Calculated properties

formula & space group & method & result & expt. \\
\hline
scheelite-type EuWO$_{4}$ & - & HSEsol & spin moment at the Eu site 6.78 μ_B; spin moment at the W site 0.01 μ_B & - \\
EuIr$_{2}$Si$_{2}$ & I4/mmm & r²SCAN & spin moment at the Eu site 6.68 μ_B & - \\
EuF2 & Fm-3m & r2SCAN+rVV10 & spin moment at the Eu site 6.77 μ_B & - \\
EuAuSb & P6$_{3}$/mmc & HSE06 & spin moment at the Eu site 6.97 μ_B & - \\
LiEuPSe4 & Ama2 & HSE06+D3 & spin moment at the Eu site 6.91 μ_B & - \\
EuIrGe3 & I4mm & LDA & spin moment at the Eu site 6.65 μ_B & - \\
KEuPSe$_{4}$ & P2$_{1}$/m & BEEF-vdW & spin moment at the Eu site 6.86 μ_B & - \\
rock-salt EuSe & Fm$\bar{3}$m & RPBE & spin moment at the Eu site 6.83 μ_B & ordered moment = 6.96 μB (NaCl type, for Eu, extrapolated to 0 K) \\
EuCdGeS$_{4}$ & Ama2 & revPBE & spin moment at the Eu site 6.83 μ_B & - \\
KEuGeS$_{4}$ & P2$_{1}$ & B3LYP & spin moment at the Eu site 6.24 μ_B & - \\
EuGa2Se4 & Fddd & r2SCAN0 & spin moment at the Eu site 6.97 μ_B & - \\
perovskite EuMnO$_{3}$ & - & BLYP & spin moment at the Eu site 6.26 μ_B; spin moment at the Mn site 2.83 μ_B & - \\
rock-salt EuO & - & vdW-DF2 & spin moment at the Eu site 6.63 μ_B & ordered moment = 6.9 μB (rock salt, for Eu) \\
orthorhombic EuF$_{3}$ & - & r²SCAN & spin moment at the Eu site 5.82 μ_B & - \\
K$_{2}$EuSiSe$_{5}$ & P2$_{1}$/c & BEEF-vdW & spin moment at the Eu site 6.87 μ_B & - \\
EuCdGeSe$_{4}$ & Ama2 & r2SCANh & spin moment at the Eu site 6.93 μ_B & - \\